DFT results

Co4Pt4Ni in I4/mmm by PET-OMat-S (machine-learned potential) => formation enthalpy -0.1 eV atom⁻¹
ScZnSn in Pnma by DFT (PBEsol) => formation enthalpy -0.5 eV atom⁻¹
Cd₃Zn₃S₄Se₂ in Cm by HSE06 hybrid DFT => formation enthalpy -0.8 eV atom⁻¹
La₆CN₂ in P1̄ by DFT-LDA (remark: doubtful: it includes the strain energy of another functional's geometry) => formation enthalpy -0.7 eV atom⁻¹
Cu₈Al in I4/mmm by PET-OMat-S (machine-learned potential) => formation enthalpy -0.1 eV atom⁻¹
ordered Cd₀.₂₅Hg₀.₅Zn₀.₂₅S in I4̄2m by mBEEF (remark: doubtful: it includes the strain energy of another functional's geometry) => formation enthalpy -0.5 eV atom⁻¹
La₂Ir₂Al₂Ga in C2/m by r2SCAN meta-GGA => formation enthalpy -0.8 eV atom⁻¹
ordered Ca₄Mg₀.₅Zn₂.₅ in Amm2 by GAM (remark: doubtful: it includes the strain energy of another functional's geometry) => formation enthalpy 0.0 eV atom⁻¹
Mg₂AlGaTe₂Se₃ in C2/m by r2SCAN+D3(BJ) => formation enthalpy -0.9 eV atom⁻¹
Ca6HfSe2S6 in Fm-3m by r2SCAN meta-GGA => formation enthalpy -2.3 eV atom⁻¹
HfAg₃ in P4/nmm by DFT (PBEsol) => formation enthalpy 0.0 eV atom⁻¹
LaAuAsH in P3m1 by HSE06 hybrid DFT (remark: doubtful: it includes the strain energy of another functional's geometry) => formation enthalpy -0.9 eV atom⁻¹
V₃Cr₃Ge₂ in R32 by HSE06 hybrid DFT (remark: doubtful: it includes the strain energy of another functional's geometry) => formation enthalpy 0.0 eV atom⁻¹
Ra2MgF6 in I4/mmm by PET-MAD-S 1.6 (machine-learned potential) => formation enthalpy -4.1 eV atom⁻¹
LuY₂Fe₃Co₆ in R3̄m by r2SCAN meta-GGA => formation enthalpy -0.2 eV atom⁻¹
BaSnZnSb₂ in Cmc2₁ by OFR2 (remark: doubtful: it includes the strain energy of another functional's geometry) => formation enthalpy -0.5 eV atom⁻¹